compound	symmetry	method	remark	highest Γ-point phonon frequency [cm⁻¹]
Mg3In2O5F2	I4/mmm	SevenNet-l3i5 (machine-learned potential)	without LO-TO splitting	700
La2NiSiO6	P-1	SevenNet-l3i5 (machine-learned potential)	without LO-TO splitting	727
zirconium titanium silicide ZrTiSi2	Pmmn	PET-OMat-S (machine-learned potential)	without LO-TO splitting	389
copper indium selenide CuIn5Se8	F-43m	SevenNet-l3i5 (machine-learned potential)	without LO-TO splitting	188